PBE gives a neutral carbon-on-nitrogen antisite defect in Ti₂CN (R3̄m) (28-atom cell, μi = μi(pure element)) a formation enthalpy of 1.7 eV.
PET-OMAD-S (machine-learned potential) gives the (110) surface of AuIn2 (Fm-3m) (4.7 Å film) a surface energy σ of 0.7 J m-2.
PBE+D4 predicts that the (010) face of GaCuAsCl (Cc) (11.8 Å thick film) has a conduction band minimum below the vacuum level of 3.8 eV.
PBEsol gives the (10-10) surface of Co2PtSi6 (P-3m1) (13.2 Å film) an average nearest-neighbor distance ⟨dNN⟩ of 2.283 Å, a distance between the top and bottom atomic planes of the slab of 11.97 Å and a minimum nearest-neighbour distance of 2.216 Å.
PBE predicts that the (110) face of Pb₃S₂Se (I4/mmm) (6.1 Å thick film) has a conduction band minimum below the vacuum level of 3.0 eV.
LDA predicts that a gallium atom occupying a silicon lattice site in CaF2-type CoSi₂ (sublattice concentration 1/16) (remark: doubtful: it includes the strain energy of another functional's geometry) has a substitution energy E_sub of 0.9 eV.
PBEsol gives the (10-10) surface of TiMoN2 (P-3m1) (4.9 Å film) an average nearest-neighbor distance ⟨dNN⟩ of 2.032 Å, a distance between the top and bottom atomic planes of the slab of 3.647 Å and a minimum nearest-neighbour distance of 1.950 Å.
PBE+D3(BJ) predicts that a sheet of 2H-LaBr₂ (4 monolayers) has a cleavage energy Ecl of 0.3 J m-2.
PET-OMat-S (machine-learned potential) predicts that TiZrSn2S8 (C2/m) has a formation energy from the elements of -0.8 eV/atom.
HSE06 predicts that Pb₃Se₂Te (P2₁/m) has a calculated bandgap of 0.9 eV.
LDA predicts that Cr3Si-type PtNb₃ has a DOS near EF (about ±0.4 eV) of 1.116 states/eV per atom.
PBEsol gives a germanium atom occupying an aluminum lattice site (next to 8 Al, 1 Nb and 3 Ti) in Al₆NbTi (C2/m) (sublattice concentration 1/18) a substitution energy E_sub of 0.0 eV.
PBEsol predicts that ZrSiC₂ (P3m1) has a lattice constant a of 3.298 Å, a c of 11.16 Å, a theoretical density of 4.525 g/cm3, an average nearest-neighbor distance ⟨dNN⟩ of 1.987 Å and a minimum nearest-neighbour distance of 1.883 Å.
PBE+D3(BJ) gives an indium atom occupying a molybdenum lattice site (next to 6 Se) in MoSSe (P6̄m2) (sublattice concentration 1/8) a lattice constant a of 3.222 Å, a c of 12.59 Å, an avg. dopant–NN distance (6 neighbors) of 2.710 Å and a volume change per atom of 2.318 %.
LDA gives the (112̄0) face of MoLiC₂ (R3̄m) (6.1 Å thick film) (remark: doubtful: it includes the strain energy of another functional's geometry) a surface energy σ of 1.3 J m-2.
optB88-vdW gives a neutral lithium-on-tantalum antisite defect in ferroelectric TaLiO₃ (R3c) (40-atom cell, μi = μi(pure element)) (remark: doubtful: it includes the strain energy of another functional's geometry) a formation enthalpy of 12.7 eV.